{"compound": "Ti2Co(100) surface", "space_group": "I4/mcm", "system": "5.8 Å film", "method": "DFT-PBEsol", "work function φ [eV]": 3.24}
{"compound": "MgCd6ZnS8", "space_group": "P-42m", "system": "neutral Mg antisite on the Cd site (Mg(Cd)) (site 1 of 3), 32-atom cell", "method": "DD-RSH-CAM", "calculated largest gap near E_F [eV]": 3.025, "calculated HOMO-LUMO energy gap ΔE_HL [eV]": 3.025}
{"compound": "CaB2C2(100) surface", "space_group": "I4/mcm", "system": "10.7 Å film", "method": "DFT-r2SCAN", "E_vac − E_VBM [eV]": 5.24}
{"compound": "La3AuAg3(100) surface", "space_group": "Imm2", "system": "9.3 Å film", "method": "vdW-DF-cx", "D(E) averaged from about 0.2 eV below to about 0.2 eV above E_F [states/eV per atom]": 0.875}
{"compound": "Sr3La4O9", "space_group": "R3", "system": "neutral O vacancy defect (Vac(O)) (site 2 of 3), 32-atom cell, from the pure elements", "method": "DFT-r2SCAN", "E_form [eV]": 6.18}
{"compound": "Nb10Ge7", "space_group": "P-31m", "method": "r2SCAN+rVV10", "D(E) averaged from about 0.4 eV below to about 0.4 eV above E_F [states/eV per atom]": 0.490}
{"compound": "Rb4IrO4", "space_group": "C2/m", "system": "neutral Rb vacancy defect (Vac(Rb)) (6-fold site), 36-atom cell", "method": "DFT-PBEsol", "net spin magnetic moment per cell [μ_B]": 11, "maximum local spin moment [μ_B]": 1.206}
{"compound": "Hf2TiSiO8", "space_group": "I-4m2", "system": "Sc substituting for Ti (Sc(Ti)), 1 in 4", "method": "DFT-PBEsol", "remark": "doubtful: the moment doesn't fit the electron count, so bands are partly filled on this k-mesh", "calculated largest gap near E_F [eV]": 3.966, "calculated HOMO-LUMO energy gap ΔE_HL [eV]": 0.000}
{"compound": "W5RuPt4", "space_group": "P4/mmm", "method": "DFT-HSE06", "calculated band-gap energy [eV]": 0.00}
{"compound": "Ba3SrNb2O9", "space_group": "P-3m1", "method": "HISS", "calculated largest gap near E_F [eV]": 5.333, "calculated HOMO-LUMO energy gap ΔE_HL [eV]": 5.333}
{"compound": "kesterite Cu2ZnGeTe4", "system": "Hf substituting for Cu (Hf(Cu)) (site 2 of 2), 1 in 8", "method": "DFT-r2SCAN", "ΔE_sub [eV]": 0.31}
{"compound": "Au8Ga2Sb(110) surface", "space_group": "C2/m", "system": "7.5 Å film", "method": "DFT-r2SCAN", "calculated band-gap energy [eV]": 0.00}